Computed values

At the TASK level, Sb substituting for Ge in Cs2GeP2 (Ibam) (1 in 6) shows a net spin magnetisation per cell of 1.008 μB and a highest spin moment of any atom of 0.096 μB.
At the hybrid DFT (HSE06) level, a (100)-oriented film of In5Ti2 (approximately 10 Å thick, with Zn on the outermost In sites) shows a total magnetic moment per atom of 0.39 μB/atom.
According to DFT (r2SCAN), AlAu3Pd (110) (C2/m, #12) (11.4 Å thick film) has an electronic DOS in a window of about ±0.2 eV centered on the Fermi energy of 0.297 states/eV per atom.
According to r2SCAN+D3(BJ)-ATM, a neutral Ti-on-I antisite in TiS2I2 (C2/m) (30-atom cell, from the pure elements) has a formation energy E_f of 1.26 eV.
At the hybrid DFT (HSE06) level, TiCuGe (P63mc, #186) (remark: doubtful: it includes the strain energy of another functional's geometry) shows a ΔEf of -0.43 eV per atom.
At the hybrid DFT (HSE06) level, B2 ZnSc (110) (11.7 Å thick film) shows a vacuum work function of 3.94 eV.
According to hybrid DFT (HSE06), CuBaSi (11-20) (P-6m2, #187) (10.3 Å thick film) has an electronic DOS in a window of about ±0.2 eV centered on the Fermi energy of 0.483 states/eV per atom.
At the r2SCAN+D3(BJ) level, Ir2HfSc (100) (I4/mmm, #139) (6.6 Å thick film) shows a vacuum work function of 4.31 eV.
According to PET-OMat-S (machine-learned potential), V_{Zn}^× (next to 2 Pd and 10 Zn) in Zn8Pd (I4/mmm, #139) (Zn-rich environment, 27 atoms per supercell) has a formation energy E_f of 0.41 eV.
At the DFT-PBEsol level, GaIn2Mg5 (I4/mmm, #139) shows an electronic DOS in a window of about ±0.2 eV centered on the Fermi energy of 0.413 states/eV per atom, an arithmetic mean of the Voigt and Reuss shear moduli of 21.16 GPa, a Young's modulus E in the Hill approximation of 54.79 GPa, a second-order elastic constant C11 of 74.78 GPa, a second-order elastic constant C12 of 29.55 GPa and a second-order elastic constant C13 of 30.90 GPa.
According to DFT-PBEsol, Al2Co2Ti (110) (I4mm, #107) (11.9 Å thick film) has a γ_surf of 2.14 J m-2.
According to HISS, NiCa6As2 (10-10) (P-62m, #189) (20.4 Å thick film) has a calculated VBM–CBM gap of 0.00 eV.